Simulation summary

According to r2SCAN+rVV10, Nb₂NSe₂ [R-3m] has a magnetization M of 0.00 μ_B/atom.
At the r2SCAN level, LuNiCdIn₄ [P4/mmm] shows a magnetization M of 0.00 μ_B/atom.
According to r2SCAN+D4, Ga₄P₃SCl [Pca2₁] has a magnetization M of 0.00 μ_B/atom.
According to r2SCAN, Li₆CaCu [P4/mmm] has a magnetization M of 0.00 μ_B/atom.
According to r2SCAN, MgZnMo₃O₈ [P6₃mc] has a magnetization M of 0.00 μ_B/atom.
At the r2SCAN level, NbZn₂ [Fd-3m] shows a magnetization M of 0.00 μ_B/atom.
According to r2SCAN, Rb₂As₃ [Fmmm] has a magnetization M of 0.00 μ_B/atom.
According to r2SCAN, Ca₃AlSb₃ [Pnma] has a magnetization M of 0.00 μ_B/atom.
According to r2SCAN, CsNi₂P₂ [I4/mmm] has a magnetization M of 0.00 μ_B/atom.
At the PBEsol level, Y3Rh2Ge3 [Cmcm] shows a magnetization M of 0.00 μ_B/atom.
According to PBEsol, Pd₂Cu₂Zn₃Sn [Fmmm] has a magnetization M of 0.00 μ_B/atom.
At the r2SCAN level, Li3PO2S2 [P21/c] shows a magnetization M of 0.00 μ_B/atom.
According to r2SCAN+rVV10, Li4CdP2 [R-3m] has a magnetization M of 0.00 μ_B/atom.
At the r2SCAN+D4 level, Y₂AsO₃F₃ [P-1] shows a magnetization M of 0.00 μ_B/atom.
According to optB86b-vdW, KNb(BO3)2 [R-3] has a magnetization M of 0.00 μ_B/atom.
According to r2SCAN, InNbO₃ [I4₁md] has a magnetization M of 0.00 μ_B/atom.
According to HSE06+D3, YI₃ [R-3] has a magnetization M of 0.00 μ_B/atom.
According to r2SCAN+rVV10, Ga3Sb2As [Cmc21] has a magnetization M of 0.00 μ_B/atom.
At the r2SCAN+rVV10 level, HgZnPo2 [I-42d] shows a magnetization M of 0.00 μ_B/atom.
According to r2SCAN+rVV10, Tl₂MgSe₄ [I-4] has a magnetization M of 0.00 μ_B/atom.
At the r2SCAN level, Sr2(O2)F2 [C2/m] shows a magnetization M of 0.00 μ_B/atom.
At the HSE06+D3 level, BiSI [Pmmn] shows a magnetization M of 0.00 μ_B/atom.
At the r2SCAN level, MgNiB [Pnma] shows a magnetization M of 0.00 μ_B/atom.
At the r2SCAN+rVV10 level, Cs₂PdSe₂ [Ibam] shows a magnetization M of 0.00 μ_B/atom.
At the r2SCAN level, wurtzite MnS shows a magnetization M of 0.00 μ_B/atom.
According to PBEsol, Sr₂RuRh₃ [R-3m] has a magnetization M of 0.17 μ_B/atom.
At the r2SCAN level, UTeO₆ [R-3] shows a magnetization M of 0.00 μ_B/atom.
At the r2SCAN+rVV10 level, Ga₅Te₆Cl₃ [Pm] shows a magnetization M of 0.00 μ_B/atom.
According to r2SCAN, ordered Hf₀.₅Ti₀.₅Re [Fm-3m] has a magnetization M of 0.00 μ_B/atom.
According to r2SCAN, SrPtGa3 [Cmcm] has a magnetization M of 0.00 μ_B/atom.
According to r2SCAN+rVV10, YbAuBi [P6₃mc] has a magnetization M of 0.00 μ_B/atom.
According to PBE, tetragonal TiRh has a magnetization M of 0.00 μ_B/atom.